First-principles data

formula, symmetry, case, functional, remark, result
argutite (GeO2), -, "complex formed by As at the Ge position and a Ge vacancy (AsGe–VGe), charge -2, spin 1/2, about C1 symmetry, nucleus: O with 3 Ge at 1.87 to 1.92 Å, 2.65 Å from the atom with the most spin", HSE, -, principal component of A(¹⁷O) with the smallest absolute value -0.31 MHz; intermediate-magnitude principal value of the ¹⁷O hyperfine tensor -0.59 MHz; principal component of A(¹⁷O) with the largest absolute value -12.0 MHz; core correction A1c to the ¹⁷O Fermi-contact hyperfine coupling 2.79 MHz
solid Ti(C13H19)2 (C13H19 has SMILES C=C(C)[CH-]C1=CCC2CC1C2(C)C), -, "molecules packed in space group P212121, Z(primitive) = 8", rev-vdW-DF2, this method missed its lab check on differences between like compounds; this functional's sublimation energies depend on the pseudopotentials, "ΔE_sub (static, no vibrations) 138.1 kJ/mol; sublimation enthalpy at 298 K from the static energy with a −2RT correction 133.2 kJ/mol; cohesive energy of the crystal relative to unrelaxed molecules 141.9 kJ/mol; energy change on relaxing an isolated molecule from its crystal geometry -3.7 kJ/mol"
α-Al2O3, -, "complex formed by Ca at the Al position and Zr at the Al position (CaAl–ZrAl), charge -1, spin 1/2, about C3 symmetry, nucleus: O with 2 Al at 1.81 to 1.82 Å, 1 Zr at 2.14 Å and 1 Ca at 2.29 Å, 2.14 Å from the atom with the most spin, mean of 3 alike", HSE, -, "isotropic part of the ¹⁷O hyperfine tensor -1.34 MHz; axial component of the ¹⁷O hyperfine tensor, (A∥ − A_iso)/2 -3.00 MHz; oxygen-17 quadrupole coupling constant (QCC) -3.51 MHz; asymmetry parameter η 0.51; Voronoi spin population of the atom 0.033 electrons; integrated p spin density inside the atomic PAW sphere 0.007 electrons"
a 2-atom Al cluster on bare C54-TiSi2(001), -, "lowest form found, unreacted with the surface", GGA-PBEsol, "the same calculation in r2SCAN+rVV10 missed its lab check; rests on an intact structure that is metastable against reacting with the surface; the thin slab distorts; the surface is metastable, as it has a lower form", binding energy per atom relative to isolated adatoms (positive = bound) 0.34 eV; detachment energy of one atom to an isolated adatom 0.68 eV
Ti(CH3)Cl3 + SiH(CH3)3 → TiH(CH3)Cl2 + SiCl(CH3)3 (gas-phase ligand exchange), -, -, PW6B95-D3(BJ)//ωB97X-D3(BJ), not checked against measurements, enthalpy of the singlet transition state relative to the separated reactants at 298 K 91.8 kJ/mol
amorphous Ru70Ta30 with one Ru atom replaced by Zn, -, averaged over sites, RPBE on r²SCAN geometries, the same calculation in r2SCAN missed its lab check; a learned potential made the glass; sites were chosen for an easy hop of the host's atom, vacancy-hop activation energy relative to Ru self-diffusion (migration barrier difference minus binding energy) -0.47 eV
GeS2 with an amorphous structure, -, "one Ne atom, guest in the most stable position of one cell, its centre 3.13 Å from the nearest atom of the empty glass, nearest guest–host pair Ne–S at 3.15 Å", r²SCAN+rVV10, not checked against measurements; a learned potential made the glass, "solution energy (relative to the free gas, negative if bound) -0.10 eV; zero-point correction to the dissolution energy 0.01 eV"
the reaction Al(CH3CH(CH2)CH3)2(EtCp)* → Al(CH3CH(CH2)CH3)2* + (EtCp)* on Al/Ru-terminated RuAl(110), -, -, rev-vdW-DF2, this method missed its lab check, transition-state energy referenced to the vapour-phase reactant -3.33 eV
"MFM capacitor at V = 0 (film: Pca21 ZrO2 (111), both electrodes: Ru (0001))", -, "6 cation planes thick, hcp Ru strained to fit the film, abrupt single-domain model, polarization counted from cubic fluorite, with 1/2 O added and 1/2 H added for each outermost cation at its top interface, polarized away from the top interface", RPBE on r²SCAN+rVV10 geometries, not checked against measurements; includes any change in the interface's reconstruction, "interface hydroxylation energy per OH relative to the stoichiometric interface, from O2 and H2 at 0 K, uncorrected -2.05 eV per OH added"
N diffusion along the Σ11 (113)[1-10] symmetric tilt grain boundary in bcc Mo, -, -, GGA-PBEsol, the same calculation in r2SCAN missed its lab check, "relative energy of substitutional N, referenced to the most stable N state there 1.16 eV; ΔE(N_i) relative to the most stable N state there 0.00 eV"
BH3(ads) → BH2(ads) + H(ads) on Me-amd-precovered (2.5 nm⁻²) Rh(111), -, "1.57 nm² cell, Me-amd: N,N'-dimethylacetamidinate", rev-vdW-DF2, this method missed its lab check on clean surfaces' barriers; the clean surface's cell may differ in width, "transition-state energy relative to that on the clean surface, both referenced to the gas phase 0.03 eV"
bixbyite In2O3, Ia-3, "vanadium (V, which isn't a vacancy) on In's site, charge +1, spin 1/2, on the In site with 6 O at a mean 2.19 Å, about C2 symmetry, nucleus: O with 1 V at 1.88 Å and 3 In at 2.26 to 2.38 Å, 1.88 Å from the atom with the most spin, mean of 2 alike", PBEsol on HSE06 geometries, -, "isotropic part of the ¹⁷O hyperfine tensor 1.14 MHz; axial component of the ¹⁷O hyperfine tensor, (A∥ − A_iso)/2 -1.69 MHz; oxygen-17 quadrupole coupling constant (QCC) -2.07 MHz; Voronoi spin population of the atom -0.022 electrons"
NO/hexagonal La2O3(0001) (clean), -, "adsorbed as the whole molecule, 0.83 per square nanometre", RPBE-D3//r²SCAN+rVV10, not checked against measurements, adsorption energy (negative if bound) -0.23 eV
V_O near the m-ZrO2(001)/a-SiO2 interface, -, "d = 0.6 Å from interface 2 into a-SiO2, first shell 1 Si / 1 Zr", HISS, one site in one model; one charge is only metastable; the same calculation in HSE06 missed its lab check, "trap energy above the monoclinic ZrO2 valence band, -1/-2 transition 6.37 eV"
adsorbed CHCCH(CH)O on Ir(100), -, -, rev-vdW-DF2, -, "q_Bader(ads) -0.94 e; ΔWF on adsorption, 1.19 nm² per adsorbate -0.63 eV; highest harmonic wavenumber of the adsorbate 2996 cm⁻¹"
gas-phase dissociation GaMe3(thf) → GaMe2(thf) + CH3, -, thf: tetrahydrofuran, B2GP-PLYP-D3(BJ)//ωB97X-D3(BJ), not checked against measurements, bond dissociation energy (BDE) at 0 K 3.36 eV
the reaction HF* + O* → OH* + F* on Pt(111), -, -, optB88-vdW//rev-vdW-DF2, not checked against measurements, ΔrE for separately adsorbed species 0.49 eV
amorphous InGaZnO_x (In/Ga/Zn molar ratio 1/3/6), -, "In atom (neighbours O at 2.09, 2.10, 2.12, 2.17 and 2.24 Å; nearest metal Zn at 3.07 Å; 3.22 Å from the defect) at an O vacancy with one H 2.8 Å away (charge 0; as H on metal; the missing O was bonded to 2 In, 1 Ga and 1 Zn; the metals nearest to the vacant site are In at 1.2 Å, Zn at 1.9 Å, Ga at 2.5 Å, In at 3.2 Å and Zn at 3.4 Å)", LAK on r²SCAN geometries, not checked against measurements; a learned potential made the glass; it may ionize in a larger cell; the isotropic part lacks core polarization; this form is never the stable one in HSE06, ¹¹⁵In isotropic hyperfine coupling constant 55.7 MHz; ¹¹⁵In hyperfine coupling tensor principal component (smallest in magnitude) 54.8 MHz; ¹¹⁵In hyperfine coupling tensor principal component (intermediate in magnitude) 55.4 MHz; ¹¹⁵In hyperfine coupling tensor principal component (largest in magnitude) 56.9 MHz
gas-phase protolysis Rh(MeCp)(chd) + HCOOH → Rh(HCOO)(chd) + MeCpH, -, "MeCpH: 1-methylcyclopentadiene, chd: 1,3-cyclohexadiene", PBE0-D3(BJ)//ωB97X-D3(BJ), the same calculation in ωB97M-V missed its lab check on transition metals' reaction enthalpies, enthalpy of reaction at 298 K 100.9 kJ/mol
Ni atom at a Σ9 [1-10] asymmetric tilt boundary with (111)/(-1-15) boundary planes in fcc Cu, -, Γ = 1/1.00 atoms/nm², r²SCAN, this method missed its lab check, "impurity segregation energy from substitutional solution in bulk copper, energetically most favourable site (negative if bound) 0.00 eV"
O vacancy in the vicinity of the a-SiO2/a-Y2O3 interface, -, "site in the amorphous SiO2 film, 3.0 Å off interface 1, CN = 2 (Si)", TASK, one site in one model; a metastable level in HSE06; a nearby site is lower; a lower state of another sort isn't counted; includes a wider rearrangement of the stack; not converged with the cell's size; the same calculation in HSE06 missed its lab check, (+2/+1) charge transition level above the a-Y2O3 VBM 3.08 eV
SiHF(SiH3)2 + NH2OH → SiHF(ONH2)(SiH3) + SiH4 (in water), -, "1 molar in pure water, molecules treated as undissociated, explicit solvent omitted", ωB97M-V/SMD//B3LYP-D4, checked against only a few measurements, reaction free energy at 25 °C -101.9 kJ/mol; ΔE_elec of reaction -100.1 kJ/mol
perovskite SrTiO3 with 1 Sr replaced by Pb in a supercell of 8 formula units, -, "stress-free, space group R3, pseudocubic axes a ≤ b ≤ c, single domain at 0 K and fixed strain", LDA, "the same calculation in r2SCAN+rVV10 missed its lab check; a very soft mode makes the permittivity uncertain along one axis; the cell is polar, so this may be a frozen ferroelectric's response; omits the quantum motion that keeps real SrTiO3 non-polar", mean static relative permittivity 311; static dielectric constant along a 311; static permittivity εb 311; εc(0) 311
MgO, -, "complex formed by Al at the Mg position and N at the O position (AlMg–NO), charge +1, spin 1/2, about C2v symmetry, nucleus: N with 1 Al at 1.98 Å and 5 Mg at 2.15 to 2.24 Å, part of the defect and with the most spin", HSE, -, integrated p spin density inside the atomic PAW sphere 0.504 electrons